With r²SCAN+rVV10, we obtain for substitutional bismuth on the antimony site in InSb-I a Q$_{Bader}$(Bi), q = 0 of -0.44 e.